Computed values

SiGe (P3m1) (-0.75% biaxial strain in the (0001) plane) was studied in PET-OMAD-S (machine-learned potential), where its softest optical mode frequency at q = 0 (negative if unstable) equals 65.07 1/cm. Within PET-MAD-S 1.6 (machine-learned potential), monoclinic Y6InAlN8 (C2/m) is found to have a softest optical mode frequency at q = 0 (negative if unstable) of -126.2 1/cm. In the lab, SiC (2H, P63mc) at ambient pressure shows an electronic permittivity of 6.51 (in the basal plane). Within PBEsol, wurtzite SiC (pressurized to 15 GPa) is found to have a softest optical mode frequency at q = 0 (negative if unstable) of 250.2 1/cm and a one-third of the trace of the high-frequency dielectric tensor of 6.985. ZnO (P4/nmm) was studied in PBE+D3(BJ), where its softest optical mode frequency at q = 0 (negative if unstable) equals -199.4 1/cm. cubic AgAu2Sn (F-43m) was studied in PBEsol, where its softest optical mode frequency at q = 0 (negative if unstable) equals 83.91 1/cm. cubic PdIn (Pm-3m) ((001) biaxial strain, ε_∥ = +3%, ε_⊥ = 0) was studied in PBE, where its softest optical mode frequency at q = 0 (negative if unstable) equals 106.1 1/cm. Within PET-MAD-S 1.6 (machine-learned potential), a sheet of SnS2 is found to have a softest optical mode frequency at q = 0 (negative if unstable) of 190.8 1/cm. LaAu2 (P6/mmm) was studied in PBEsol, where its softest optical mode frequency at q = 0 (negative if unstable) equals 53.93 1/cm. tetragonal AgZn (P4/mmm) was studied in LDA, where its softest optical mode frequency at q = 0 (negative if unstable) equals 164.4 1/cm. WSe3 (P4/ncc) was studied in PET-MAD-S 1.6 (machine-learned potential), where its softest optical mode frequency at q = 0 (negative if unstable) equals -43.26 1/cm. Within SevenNet-0 (machine-learned potential), orthorhombic Re2MoO9 (Cmmm) is found to have a softest optical mode frequency at q = 0 (negative if unstable) of -53.69 1/cm. Within MACE-MPA-0+D3(BJ) (machine-learned potential), hexagonal HgZnS2 (P63mc) is found to have a softest optical mode frequency at q = 0 (negative if unstable) of 26.65 1/cm. rock-salt TiN (Fm-3m) (under biaxial strain of +1.5% in the (001) plane) was studied in LDA, where its softest optical mode frequency at q = 0 (negative if unstable) equals 507.5 1/cm. Within CHGNet 0.3.0 (machine-learned potential), L10 NiFe (P4/mmm) is found to have a softest optical mode frequency at q = 0 (negative if unstable) of 129.2 1/cm. orthorhombic WMoO6 (Amm2) (+3% [010] uniaxial strain, lateral dimensions fixed) was studied in PBE, where its softest optical mode frequency at q = 0 (negative if unstable) equals 87.05 1/cm, its one-third of the trace of the high-frequency dielectric tensor equals 5.343 and its direction-averaged n(0) equals 2.311. monoclinic Al3As2Sb (Pm) was studied in MACE-MPA-0+D3(BJ) (machine-learned potential), where its softest optical mode frequency at q = 0 (negative if unstable) equals 55.12 1/cm. A 2D slab of TaS2 (in-plane ε_xx = ε_yy = +4%) was studied in PBEsol, where its softest optical mode frequency at q = 0 (negative if unstable) equals 201.6 1/cm. Within MACE-MPA-0 (machine-learned potential), tetragonal CuCo2Ni (P4/mmm) is found to have a softest optical mode frequency at q = 0 (negative if unstable) of 144.9 1/cm. cooperite (PtS) (under biaxial strain of +0.75% in the (001) plane) was studied in r2SCAN, where its softest optical mode frequency at q = 0 (negative if unstable) equals 108.4 1/cm. In experiments on unstrained Be2C (Fm-3m), the refractive index is 2.635. Within PBEsol, antifluorite Be2C (under biaxial strain of +1.6% in the (110) plane) is found to have a softest optical mode frequency at q = 0 (negative if unstable) of 589.2 1/cm, a one-third of the trace of the high-frequency dielectric tensor of 7.085 and a direction-averaged n(0) of 2.662. Within PBE+D3(BJ), monoclinic SnTiS2Se2 (P2/m) is found to have a softest optical mode frequency at q = 0 (negative if unstable) of 53.57 1/cm. Within GFN1-xTB (tight binding), tetragonal SiGe5 (I-4m2) (pressurized to 3 GPa) is found to have a softest optical mode frequency at q = 0 (negative if unstable) of 54.20 1/cm. tetragonal Ta2S5 (I4/mmm) was studied in MACE-MPA-0 (machine-learned potential), where its softest optical mode frequency at q = 0 (negative if unstable) equals -96.86 1/cm. Within PBEsol, cubic Ga3Li (Pm-3m) (under biaxial strain of -2.4% in the (111) plane) is found to have a softest optical mode frequency at q = 0 (negative if unstable) of 97.50 1/cm.